{"compound": "IrPt₄Rh₅", "space_group": "P4/mmm", "method": "optB88-vdW", "energy of formation [eV per atom]": -0.02}
{"compound": "SrPd2Al", "space_group": "Pmmn", "system": "(010) surface, 13.7 Å film", "method": "DFT-r2SCAN", "surface energy [J/m²]": 1.14}
{"compound": "GeMoZr", "space_group": "Pnma", "method": "r2SCAN+SOC", "remark": "doubtful: it includes the strain energy of another functional's geometry", "energy of formation [eV per atom]": -0.65}
{"compound": "CoIr₆Ru₅(0 0 1)", "space_group": "Immm", "system": "17.0 Å film", "method": "DFT-PBEsol", "work function [eV]": 5.38}